Calculated properties

crystal, space group, case, method, remark, result, experiment
SnZnLi2S4, "Pc, No. 7", holes in the valence band, HSE06 + spin-orbit coupling, -, (PF/τ)_max (300 K) 10 ×10¹⁰ W/(m K² s); (PF/τ)_max (600 K) 26 ×10¹⁰ W/(m K² s); (PF/τ)_max (900 K) 37 ×10¹⁰ W/(m K² s), -
Ba2Se3S, "P1, No. 1", n-type carriers, r²SCAN + spin-orbit coupling, "The undoped crystal's own electrons and holes change the coefficient by 10 μV/K or more up to 10¹⁸ per cm³ at 900 K, and the second set's often at heavier doping and lower temperature too. Those values hang on the gap, and on giving electrons and holes the same relaxation time. r2SCAN usually makes a gap too narrow. HSE06 gives these bands a gap of 1.67 eV", (PF/τ)_max (300 K) 52 ×10¹⁰ W/(m K² s); (PF/τ)_max (600 K) 87 ×10¹⁰ W/(m K² s); (PF/τ)_max (900 K) 120 ×10¹⁰ W/(m K² s), -
C5H8LiNO4, "P1, No. 1", -, r²SCAN+rVV10, without LO-TO splitting, highest optical phonon frequency at Γ 3223 cm^-1, -
Ca2AsI, R-3m, at 300 K, r²SCAN+rVV10, -, phononic part of the thermal conductivity 2.5 W m⁻¹ K⁻¹; lattice thermal conductivity κ_l in the absence of isotopic disorder 2.5 W m⁻¹ K⁻¹; lattice thermal conductivity at a grain size of 100 nm 2.0 W m⁻¹ K⁻¹; lattice thermal diffusivity 1.9 mm²/s; heat capacity at constant volume (C_v) 1.31 MJ/(m³ K); anharmonic phonon line width in % of frequency (heat-capacity-weighted average) 2.0, -
Ag2Ba2TeSeF2, "P4mm, No. 99", -, DFT (r2SCAN), signs depend on the cell's orientation, electro-optical coefficient r13 -1.29 pm/V; electro-optical coefficient r51 -0.61 pm/V; electro-optical coefficient r33 0.23 pm/V, -
RhPSe, "P2_13, No. 198", -, DFT (r2SCAN), -, Rh root mean square displacement (1D RMSD) at 0 K 0.030 angstrom; P root mean square displacement (1D RMSD) at 0 K 0.042 angstrom; Se root mean square displacement (1D RMSD) at 0 K 0.034 angstrom, -
Sc2ZnS4, "Fd-3m, No. 227", -, r²SCAN + spin-orbit coupling, "The undoped crystal's own electrons and holes change the coefficient by 10 μV/K or more up to 10¹⁸ per cm³ at 900 K, and the second set's often at heavier doping and lower temperature too. Those values hang on the gap, and on giving electrons and holes the same relaxation time. r2SCAN usually makes a gap too narrow. HSE06 gives these bands a gap of 1.53 eV", "S (undoped, τ ∝ 1/DOS, 600 K) -744 μV K⁻¹; S (undoped, τ ∝ 1/DOS, 900 K) -506 μV K⁻¹", -
AuCuSe2S2, "P2_1/m, No. 11", evaluated at temperature T = 300 K, DFT (r2SCAN), -, third- to second-order force ratio F_3/F_2 in percent at classical thermal displacements 19; 4ph percentage of the scattering rate of heat-carrying modes 7; coherence contribution to lattice thermal conductivity in percent 2, -
Cd2OS, "Cm, No. 8", evaluated at temperature T = 300 K, DFT (r2SCAN), -, cutoff frequency for 50% of the phonon heat transport 41 cm^-1; cutoff frequency for 90% of the phonon heat transport 115 cm^-1, -
molybdenum mononitride, "Pnma, No. 62", -, DFT (r2SCAN), has imaginary modes, wavenumber of the most imaginary phonon mode -111 cm^-1; maximum phonon frequency 648 cm^-1, -
MgCdSe2, P3m1, -, r²SCAN and r²SCAN+rVV10, signs depend on the cell's orientation, optical-phonon contribution to the Pockels tensor element r22 0.62 pm/V; optical-phonon contribution to the Pockels tensor element r33 -0.33 pm/V; optical-phonon contribution to the Pockels tensor element r13 -0.35 pm/V; optical-phonon contribution to the Pockels tensor element r51 -0.24 pm/V, -
zinc metasilicate ilmenite, -, -, DFT (r2SCAN), -, optical permittivity ε_opt 3.54; ε_ionic 8.92; refraction index 1.88; Δn 0.025; sub-bandgap reflectance 0.094; high-frequency polarizability α_∞ 4.90 Å³ per formula unit, ZnSiO3 (amorphous): refractive index = 1.65 (at 589 nm)
stannite-type CZGS, -, n-type carriers, r²SCAN + spin-orbit coupling, "The undoped crystal's own electrons and holes change the coefficient by 10 μV/K or more up to 10¹⁸ per cm³ at 900 K, and the second set's often at heavier doping and lower temperature too. Those values hang on the gap, and on giving electrons and holes the same relaxation time. r2SCAN usually makes a gap too narrow. HSE06 gives these bands a gap of 1.64 eV", "S (600 K, doping 1e+18 cm⁻³) -418 μV K⁻¹; S (600 K, doping 1e+19 cm⁻³) -242 μV K⁻¹; S (600 K, doping 1e+20 cm⁻³) -137 μV K⁻¹; S (600 K, doping 1e+21 cm⁻³) -57 μV K⁻¹", -
CoSrF4, "I4_1/a, No. 88", -, r²SCAN+U and HSE06, -, highest LO frequency of the IR-active modes 511 cm^-1, -
LaCsS2, "R-3m, No. 166", n-type carriers, HSE06 + spin-orbit coupling, -, "S (900 K, doping 1e+18 cm⁻³) -670 μV K⁻¹; S (900 K, doping 1e+19 cm⁻³) -472 μV K⁻¹; S (900 K, doping 1e+20 cm⁻³) -277 μV K⁻¹; S (900 K, doping 1e+21 cm⁻³) -110 μV K⁻¹", -
Bi4MgO8, P1, -, DFT (r2SCAN), -, largest squared electromechanical coupling factor for thickness-shear vibration 35.3 %; largest effective e_31 of a substrate-clamped film 2.39 C/m²; maximum energy harvesting figure of merit 17.8 GPa, -